## Pt substituting for one Nb atom at a depth of 4.1 Å in Si-terminated NbSi2(10-12)
rev-vdW-DF2 results
height of Pt relative to the top atomic plane of the clean surface: -4.20 Å
Pt displacement from the ideal lattice site: 0.10 Å
Pt–Si nearest-neighbour distance: 2.63 Å
atoms-in-molecules (AIM) charge of platinum: -1.04 e
maximum displacement of the host atoms: 0.22 Å

## single substitutional Pt impurity in the surface plane of Ru(10-10)
rev-vdW-DF2 results
height of Pt relative to the top atomic plane of the clean surface: 0.06 Å
Pt displacement from the ideal lattice site: 0.06 Å
Pt–Ru nearest-neighbour distance: 2.66 Å
atoms-in-molecules (AIM) charge of platinum: -0.49 e
maximum displacement of the host atoms: 0.03 Å

## Pt substituting for one Ti atom at a depth of 4.0 Å in Al-terminated Al3Ti(110)
rev-vdW-DF2 results
height of Pt relative to the top atomic plane of the clean surface: -4.06 Å
Pt displacement from the ideal lattice site: 0.03 Å
Pt–Al nearest-neighbour distance: 2.65 Å
atoms-in-molecules (AIM) charge of platinum: -2.51 e
maximum displacement of the host atoms: 0.08 Å

## single platinum solute atom on a substitutional site 4.7 Å below the (111) surface of aluminum
rev-vdW-DF2 results
remark: run without spin, though it may be magnetic
height of Pt relative to the top atomic plane of the clean surface: -4.85 Å
Pt displacement from the ideal lattice site: 0.15 Å
Pt–Al nearest-neighbour distance: 2.78 Å
atoms-in-molecules (AIM) charge of platinum: -2.69 e
maximum displacement of the host atoms: 0.21 Å